{"compound": "pristine NiAl(110)", "system": "C atom (bonded to 3 H and C; one of 2 alike) of intact adsorbed HNEt2, 1.08 nm⁻² coverage", "method": "r2SCAN on r2SCAN+rVV10 geometries", "remark": "the hole is probably overscreened in this small cell", "Bader charge of C (with the core hole, counting its charge) [e]": -1.13, "adsorbate's gain of Bader electrons with the core hole (which overstates the charge transfer)": 0.31}
{"compound": "Si(100)-(2×1), with one OH and one H on each dimer, and every OH on the same side of the row", "system": "surface Si atom (bonded to O and Si, and to F and Cl of the adsorbate; 0.6 Å above the adsorbate-free surface's top heavy atom) beside reacted ClF3 (split into Cl (on Si) and 3 × F (on Si)), coverage 0.85 per nm²", "method": "PBEsol ΔSCF on r2SCAN+rVV10 geometries", "remark": "other products may be lower", "core-level Si 2p3/2 binding energy (from the vacuum level of the adsorbate-free surface, calibrated to one measured line) [eV]": 106.68, "core-level Si 2p3/2 binding-energy shift (relative to the substrate's own line) [eV]": 2.97}
{"compound": "bare W(110)", "system": "tetrakis(dimethylamido)hafnium adsorbed on a full inhibitor layer of butyl(dimethylamino)dimethylsilane (bound by SiMe2(nBu)(NMe2) → SiC8H20N* + ½ H2; 2.0 per nm²), 1.48 nm² cell", "method": "transition-state theory on r2SCAN+rVV10", "remark": "not checked against measurements; with estimated vibrations", "Arrhenius activation energy of molecular desorption (250 °C) [eV]": 0.80, "log10 of the prefactor of molecular desorption in s⁻¹ (250 °C)": 19.1, "log10 of the rate constant of molecular desorption in s⁻¹ (150 °C)": 9.5, "log10 of the rate constant of molecular desorption in s⁻¹ (250 °C)": 11.4, "log10 of the rate constant of molecular desorption in s⁻¹ (350 °C)": 12.6}
{"compound": "reaction chain-C6* → 2 CCC* on Al/Co-terminated CoAl(110)", "system": "chain-C6: a chain of bare carbon atoms", "method": "harmonic transition-state theory on rev-vdW-DF2", "remark": "this method missed its lab check on barriers; the program warned about an electronic state", "log10 of the backward rate constant in s⁻¹ (300 °C, per site at unit coverages)": -0.7}